Computed values

When the (100) facet of FeCo<sub>5</sub>Ni<sub>2</sub> in I4/mmm (film 5.2 angstroms in thickness) is calculated with WC (remark: doubtful: it includes the strain energy of another functional's geometry), the surface energy is 3.22 J/m2.